First-principles data

According to DD-RSH-CAM, Bi substituting for Cu in delafossite LaCuO2 in R-3m (1 in 8) (remark: doubtful: the result may have an error that comes from the set-up or the analysis) has a largest spin moment on one atom of 0.443 μB.
According to PBEsol+SOC, the HoH₂O₂Cl (010) surface in P2₁/m, #11 (3.6 Å slab) has a largest spin moment on one atom of 3.724 μB.
At the hybrid DFT (HSE06) level, a slab cut parallel to the (010) plane of LuYO₄ (thickness ≈ 7 Å, indices referred to the ordered cell, Dy substituted for the outermost Lu) shows a largest spin moment on one atom of 4.908 μB.
At the DFT (PBEsol) level, Rb2PuCl6 in P-3m1 shows a largest spin moment on one atom of 3.948 μB.
According to HISS, the (100) surface of Co2Ni3Al2 in C2/m (3.7 Å film) (remark: doubtful: the cells may be in different spin or electronic states, so their differences needn't come from the stated change) has a largest spin moment on one atom of 1.867 μB.
According to DFT (r2SCAN), the LiCrSe₂ (112̄0) surface in P3̄m1, #164 (10.9 Å slab) has a largest spin moment on one atom of 3.093 μB.
According to HLE16, MgV₄S₈ in F4̄3m, #216 has a largest spin moment on one atom of 2.187 μB.
According to MS0, LiLa₂FeO₆ in R3̄, #148 (remark: not the ground state) has a largest spin moment on one atom of 2.358 μB.
According to DFT (r2SCAN), a neutral silver-on-copper antisite (AgCu) in AgCu₂BiF₈ in I422, #97 (24-atom supercell) has a largest spin moment on one atom of 0.763 μB.
At the DFT (PBEsol) level, the BaHo₂PdO₅ (101) surface in P4/mbm, #127 (4.3 Å slab) shows a largest spin moment on one atom of 3.859 μB.
At the PBEsol+SOC level, AmOCl (americium oxychloride) in P4/nmm, #129 shows a largest spin moment on one atom of 5.627 μB and a largest orbital moment on one atom, in size of 1.742 μB.
According to DFT (PBEsol), a neutral vacant chlorine site (VCl) in RbMnCl₃ (rubidium manganese trichloride) in Pm3̄m, #221 (40-atom supercell) (remark: doubtful) has a largest spin moment on one atom of 4.229 μB.
At the DFT (r2SCAN) level, Cs₂Mn₃Se₄ in Ibam, #72 (remark: not the ground state) shows a largest spin moment on one atom of 4.507 μB.
At the hybrid DFT (HSE06) level, the AgMnSe₂ (112̄0) surface in R3m, #160 (5.5 Å slab) (remark: not the ground state) shows a largest spin moment on one atom of 4.283 μB.
According to DFT (r2SCAN), a neutral vacant strontium site (VSr) in Sr₂LaTaO₆ in P2₁/c, #14 (40-atom supercell) (remark: doubtful: two programs disagree under PBEsol) has a largest spin moment on one atom of 0.613 μB.
At the DFT (LDA) level, Cd₁₂Hg₄PS₁₅ in Imm2, #44 (remark: doubtful) shows a largest spin moment on one atom of 0.026 μB.
According to PBEsol+SOC, manganese substituting for silicon (MnSi) in 1T-silicon ditelluride in P3̄m1, #164 (on 1 of 9 sublattice sites) has a largest spin moment on one atom of 2.822 μB and a largest orbital moment on one atom, in size of 0.064 μB.
At the DFT (r2SCAN) level, the FeBi₂SnO₆ (010) surface in P2₁/c, #14 (6.0 Å slab) shows a largest spin moment on one atom of 3.429 μB.
According to HSEsol, the Mn₂ZrWO₈ (010) surface in Cmmm, #65 (10.5 Å slab) (remark: not the ground state) has a largest spin moment on one atom of 3.529 μB.
According to DFT (PBEsol), RbCuMnTe₂ in Imm2, #44 (remark: doubtful: it relaxed to a cell whose proportions differ from the given one's by over 8%) has a largest spin moment on one atom of 3.800 μB.
According to hybrid DFT (HSE06), LiVSi₂O₆ in C2/c, #15 has a largest spin moment on one atom of 1.644 μB.
At the DFT (r2SCAN) level, NiRhF₆ in R3̄, #148 shows a largest spin moment on one atom of 1.806 μB.
At the DFT (PBEsol) level, copper substituting for zinc (CuZn) in Sr₂NiZn₂P₃ in P6₃/mmc, #194 (on 1 of 12 sublattice sites) (remark: doubtful) shows a largest spin moment on one atom of 0.006 μB and a spin polarisation near the Fermi level of -2.09 %.
According to DFT (PBEsol), RbNiC₂N₂Br in I4/mmm, #139 has a largest spin moment on one atom of 1.431 μB.
According to DFT (r2SCAN), the Fe₂Pt₂Pd₅ (010) surface in C2/m, #12 (3.8 Å slab) (remark: doubtful: the result may have an error that comes from the set-up or the analysis) has a largest spin moment on one atom of 3.534 μB.
At the MS0 level, CaMoSiO5 in C2/c shows a largest spin moment on one atom of 1.739 μB.
According to r²SCAN+rVV10, a 2D sheet of CrGaSe₃ in Cmc2₁, #36 (layer number N = 1) has a largest spin moment on one atom of 3.047 μB.
According to DFT (PBEsol), SrMoF6 in P312 has a largest spin moment on one atom of 1.235 μB.
At the DFT (r2SCAN) level, zircon-type ytterbium orthovanadate (remark: 4f levels left out; 4f moments left out) shows a largest spin moment on one atom of 0.000 μB.
According to hybrid DFT (HSE06), FeCu₃Sb₄Te₄ in Pm, #6 (remark: not the ground state) has a largest spin moment on one atom of 2.951 μB and an energy of mixing from CuSbTe and FeSbTe in the Pnma structure of -2.664 meV/atom.
According to r²SCAN+rVV10, the (110) surface of CrGeO4 in I41md (4.4 Å film) has a largest spin moment on one atom of 1.702 μB.
At the hybrid DFT (HSE06) level, the BaAu₂VSe₄ (010) surface in I222, #23 (7.8 Å slab) shows a largest spin moment on one atom of 1.242 μB.